The 121Sb Mössbauer spectrum of Ba2YPd3Sb4 [P-4m2] was studied in r2SCAN+rVV10, where its mean isomer shift against InSb equals 0.44 mm/s.
Within r2SCAN+rVV10, the 121Sb Mössbauer spectrum of SrAg3Sb2 [C2/m] is found to have a mean isomer shift against InSb of 0.50 mm/s.
The 121Sb Mössbauer spectrum of VSb2 [Fddd] was studied in r2SCAN, where its mean isomer shift against InSb equals -0.91 mm/s.
Within r2SCAN+rVV10, the 121Sb Mössbauer spectrum of orthorhombic AuSb3 [Cmmm] is found to have a mean isomer shift against InSb of -2.13 mm/s.